Simulation summary

At the PBE level, Bi$_2$RuFeO$_6$ (space group Cm) shows a lattice constant a of 5.772 Å, a lattice constant b of 5.629 Å, a lattice constant c of 8.348 Å, a density of 8.223 g/cm³, a mean distance to the nearest neighbour of 2.035 Å and a β of the conventional cell of 92.54 °.